We ran r²SCAN+SOC on the F3 Li2 Rb1(100) surface (Immm) (9.6 Å thick) and found that its E$_{surf}$ is 0.48 J m⁻².